DFT results

compound & symmetry & theory & remark & ΔH_mix relative to MgZnO2 (R3m) and CdZnO2 (R3m) [meV/atom] \\
\hline
Mg2CdZn3O6 & Cm & HSEsol & doubtful: it includes the strain energy of another functional's geometry & -7.771 \\